[optB88-vdW//rev-vdW-DF2] Al(acac)I2 on the Al-terminated Ni2Al3(10-11) surface, acac: acetylacetonate (remark: the same calculation in rev-vdW-DF2 missed its lab check on binding energies; some starts fell apart, so it may be short-lived): ΔG_ads (harmonic approximation, 200 °C, 10 Pa) = -1.46 eV, ΔG_ads (harmonic approximation, 300 °C, 10 Pa) = -1.14 eV, ΔG_ads (harmonic approximation, 400 °C, 10 Pa) = -0.81 eV